{"formula": "unsupported w-ZnO(0001) film (P6_3mc, 4 cation layers)", "case": "2×2 periodicity, ion pairs adsorbed at 2 per 36 Å², OH⁻ on the positive side and H⁺ on the negative side", "xc": "r2SCAN+rVV10", "remark": "not checked against measurements", "surface stress along the 6.46 Å cell edge (tensile positive) [N/m]": 0.98, "surface stress f_⊥ (perpendicular to the 6.46 Å cell edge, positive for tension) [N/m]": 0.81, "magnitude of the surface shear stress along the 6.46 Å cell edge [N/m]": 0.03}